| Formula | Symmetry | Functional | Result |
|---|---|---|---|
| Cs2BiGaBr6 | Fm-3m | r2SCAN+rVV10 | maximum eigenvalue of the hole effective-mass tensor 0.07 m_e; energy separation between the highest and second-highest valence bands at the VBM k-point 2.71 eV; closest approach in energy of the next band to the lowest conduction band in the vicinity of the CBM 0.00 eV; minimum splitting between the top two valence bands near the VBM 2.61 eV; heaviest directional mass among electrons and holes 0.27 m_e; larger of the electron and hole density-of-states effective masses 0.83 m_e |
| CaNH (calcium imide) | R3m | r2SCAN | maximum eigenvalue of the hole effective-mass tensor 0.94 m_e; energy separation between the highest and second-highest valence bands at the VBM k-point 0.00 eV; closest approach in energy of the next band to the lowest conduction band in the vicinity of the CBM 4.19 eV; minimum splitting between the top two valence bands near the VBM 0.00 eV |
| KGeP | P6_3mc | r2SCAN+rVV10 | maximum eigenvalue of the hole effective-mass tensor 2.24 m_e; energy separation between the highest and second-highest valence bands at the VBM k-point 1.08 eV; closest approach in energy of the next band to the lowest conduction band in the vicinity of the CBM 0.23 eV; minimum splitting between the top two valence bands near the VBM 0.98 eV; average effective mass of the heavier carrier 0.43 m_e; electron vs. hole anisotropy contrast 30.4 |
| HgAl2Se4 | Fd-3m | r2SCAN+rVV10 | maximum eigenvalue of the hole effective-mass tensor 0.55 m_e; energy separation between the highest and second-highest valence bands at the VBM k-point 0.46 eV; closest approach in energy of the next band to the lowest conduction band in the vicinity of the CBM 0.37 eV; minimum splitting between the top two valence bands near the VBM 0.00 eV; average effective mass of the heavier carrier 0.55 m_e |
| ScTeBr | Pmmn | r2SCAN | maximum eigenvalue of the hole effective-mass tensor 20.29 m_e; energy separation between the highest and second-highest valence bands at the VBM k-point 0.90 eV; closest approach in energy of the next band to the lowest conduction band in the vicinity of the CBM 0.00 eV; minimum splitting between the top two valence bands near the VBM 0.71 eV; r2SCAN hole effective mass averaged in the layer plane 0.27 m_e |
| Sr2CoSeO6 | Fm-3m | r2SCAN | maximum eigenvalue of the hole effective-mass tensor 5.92 m_e; energy separation between the highest and second-highest valence bands at the VBM k-point 0.42 eV; closest approach in energy of the next band to the lowest conduction band in the vicinity of the CBM 0.86 eV; minimum splitting between the top two valence bands near the VBM 0.06 eV |
| PtRhSeBr5 | P-1 | r2SCAN+rVV10 | maximum eigenvalue of the hole effective-mass tensor 8.08 m_e; energy separation between the highest and second-highest valence bands at the VBM k-point 0.31 eV; closest approach in energy of the next band to the lowest conduction band in the vicinity of the CBM 0.03 eV; minimum splitting between the top two valence bands near the VBM 0.11 eV; minimum in-plane m_e* 0.56 m_e; in-plane electron effective mass anisotropy ratio (max/min) 4.1 |
| Be2SnS4 | I-4 | r2SCAN | maximum eigenvalue of the hole effective-mass tensor 1.02 m_e; energy separation between the highest and second-highest valence bands at the VBM k-point 0.00 eV; minimum same-k energy spacing from the lowest conduction band to the next near the conduction band minimum 0.87 eV; minimum splitting between the top two valence bands near the VBM 0.00 eV; magnitude of the exchange splitting of the conduction band edge 0.00 eV; absolute VBM offset between spin channels 0.00 eV |